DFT results

[r²SCAN] Al2(SeO4)3 in R-3: rms atomic displacement of aluminum per Cartesian direction at 298 K = 0.073 Å, rms atomic displacement of selenium per Cartesian direction at 298 K = 0.069 Å, rms atomic displacement of oxygen per Cartesian direction at 298 K = 0.104 Å
[r²SCAN] AlB2-type HfB₂ in P6/mmm, T = 300 K: frequency at 50% cumulative lattice thermal conductivity = 118 cm^-1, frequency at 90% cumulative lattice thermal conductivity = 183 cm^-1